{"compound": "4H-SiC", "space_group": "P63mc", "system": "vanadium (V, which isn't a vacancy) on Si's site, 4H polytype, charge 0, spin 1/2, on the quasi-cubic site of Si, about Cs symmetry, nucleus: C with 3 Si at 1.87 to 1.88 Å and 1 V at 1.99 Å, 1.99 Å from the atom with the most spin", "method": "PBEsol on HSE06 geometries", "remark": "a mean over unlike nuclei or directions; not a gapped ground state in this method", "¹³C isotropic hyperfine parameter a_iso [MHz]": -15.9, "dipolar part of the ¹³C hyperfine interaction, (A∥ − A_iso)/2 [MHz]": -0.76, "atomic spin population (Voronoi partitioning) [electrons]": -0.002}